Task: estimate the PET-OMat-S (machine-learned potential) result for Cd3ZnTe2Se2 in C2.
Answer: formation energy -0.54 eV/atom